## cubic BaZrO3
r2SCAN results
powder d: 0.00 pm/V
largest d with pump and harmonic polarised alike: 0.00 pm/V

## MgCO3 in P321
r2SCAN results
powder d: 0.42 pm/V
largest d with pump and harmonic polarised alike: 0.60 pm/V
Miller ratio: 0.093 pm/V

## CaNbO2N in Pmc2_1
r2SCAN results
powder d: 28.3 pm/V
largest d with pump and harmonic polarised alike: 53.7 pm/V
Miller ratio: 0.200 pm/V

## ZrTe5 in Cm
r2SCAN results
powder d: 438 pm/V
largest d with pump and harmonic polarised alike: 1009 pm/V
Miller ratio: 0.050 pm/V